Computed values

an extra Co atom in amorphous Ta3N5, mean over cells' lowest sites
functional: r2SCAN
remark: not checked against measurements; a learned potential made the glass
(3+/2+) thermodynamic transition level above the valence band edge: 0.59 eV
(2+/+) thermodynamic transition level above the valence band edge: 1.21 eV

titanium monocarbide (Fm-3m, cubic), phosphorus interstitial (P_i), stablest site, P sits on C site and the ousted C moves off-lattice, P surrounded by 1 C and 6 Ti atoms, host C shifted off lattice sites
functional: r2SCAN
remark: rough, from a coarse k-mesh
Ω_rel: 16.1 Å³

diffusion of the pair of substitutional S and a vacancy on Si sites in bulk tetragonal WSi2
functional: RPBE
remark: the same calculation in r2SCAN missed its lab check
energy barrier for migration: 1.17 eV

gas-phase dissociation Ru(NMe2)2 → Ru(NMe2) + NMe2
functional: CCSD(T)//ωB97X-D3(BJ)
remark: not checked against measurements
bond dissociation energy at 0 K: 3.10 eV

initially bare InP(110), after adsorbing 8.2 Br per nm², removal of one surface atom as InBr(g), 1.47 nm² cell
functional: r²SCAN+rVV10
remark: not checked against measurements; a rebuilt layer, which a real surface needn't reach; an upper bound
ΔE_removal at the most favorable site found, with any ligands drawn from the surface: 3.03 eV

diamond(111), with one H on each top C atom, etch step (*C)3CH + CH3(g) → (*C)3C• + CH4(g) (CH3• taking H), 0.88 nm² cell
functional: r²SCAN+rVV10
remark: its k-points omit Γ, so the gap may be too wide
slab LUMO energy vs. vacuum after reaction, with any gas-phase product removed: -1.83 eV

α-cristobalite SiO2(101) slab bearing 4.9 single silanols (≡Si-OH) per square nanometer of surface, band of the antisymmetric N-C stretch of CH3 bonded to N (mixed with the rock of CH3 bonded to N; the lower in wavenumber of 2 such; one mode per cell) at the reacting site after the step O-Mo(NMe2)3* → O-MoH(NMe2)2* + MeN=CH2 (earlier: Mo(NMe2)4 binds at O-H and loses NMe2 as HNMe2), lateral cell size 1.6 nm²
functional: PBEsol
remark: not checked against measurements; the product may have lower forms; rough, from few k-points
absolute IR intensity A per cell (E ∥ surface, both directions summed): 0.3 km/mol

Zn and Ge co-doped wurtzite GaN (4.17% and 4.17% of cation sites, respectively), 0 GPa, one Ga44Zn2Ge2N48 quasirandom supercell, lowest of the unconstrained ferroelectric switching paths found, 48 formula units
functional: r2SCAN
remark: not checked against measurements
switching barrier Eb: 115.2 meV per formula unit

SnSSe-on-PtSe2 bilayer, with the SnSSe layer ordered S-Sn-Se upward, going from AbC AcB to AbC BaC stacking by sliding, atomic planes listed from the bottom, A/B/C for anions, layers strained to share one in-plane unit cell
functional: rev-vdW-DF2
remark: not checked against measurements; rough, as the gap is nearly or fully closed; sensitive to the choice of valence shells
interlayer binding energy per area in AbC BaC stacking: 18.85 meV Å⁻²
sliding energy barrier per unit cell out of AbC BaC stacking: 25.79 meV per unit cell
sliding energy barrier per unit area, starting from AbC BaC stacking: 2.136 meV Å⁻²
sliding energy barrier per unit cell out of AbC AcB stacking: 13.79 meV per unit cell
peak interlayer shear stress out of AbC BaC stacking: 429 MPa

beta-Ga2O3 (C2/m), interstitial O, net spin 1 μB at charge +1 and 0 μB at charge 0
functional: HSE06 + one-dimensional multiphonon theory
remark: the host also self-traps holes; such values missed their lab check badly, and real capture can be far faster
σp (direct multiphonon, 300 K, q = 0): 2.9e-15 cm²
σp (direct multiphonon, 150 K, q = 0): 4.6e-15 cm²
σp (direct multiphonon, 450 K, q = 0): 2.1e-15 cm²
direct multiphonon hole capture coefficient at room temperature for the defect in charge state 0: 1.7e-08 cm³/s
Ea of the hole-capture cross-section σp(T) around 300 K (initial charge state q = 0): -0.02 eV

zinc sulphide (P6_3mc, hexagonal), wurtzite phase, under pure shear stress on the (0001) plane in the [1-100] direction
functional: RPBE
shear stress (true) at 1.4% applied shear strain: 0.38 GPa
shear stress (true) at 3.5% applied shear strain: 0.94 GPa
shear stress (true) at 7% applied shear strain: 1.85 GPa
shear stress (true) at 10.5% applied shear strain: 2.71 GPa
shear stress (true) at 14% applied shear strain: 3.49 GPa
shear stress (true) at 17.5% applied shear strain: 4.18 GPa

clean Cu(111) surface, one impact of a neutral 25 eV O atom, normal impact, aim point at in-plane distances of 0.71 and 1.90 Å from two outermost-layer Cu atoms, sample at 0 K, depths referenced to the topmost host atom, negative outward
functional: r²SCAN molecular dynamics
remark: the total energy wasn't well conserved; one trajectory, not a mean
ΔE_pot at 0.5 fs: 0.17 eV
ΔE_pot at 4.1 fs: -1.63 eV
ΔE_pot at 7.6 fs: -3.37 eV
ΔE_pot at 11.3 fs: 6.99 eV
ΔE_pot at 12.6 fs: 10.30 eV
ΔE_pot at 16.1 fs: -1.66 eV